{"formula": "Sc3Co", "sg": "P2_12_12_1", "xc": "DFT-r2SCAN", "principal component of the electric field gradient at the cobalt site [×10²¹ V/m²]": 5.95, "EFG asymmetry parameter η at the Co site": 0.53, "Co quadrupolar coupling magnitude [MHz]": 60.4, "position of the highest-frequency peak in the cobalt NQR spectrum [MHz]": 12.6}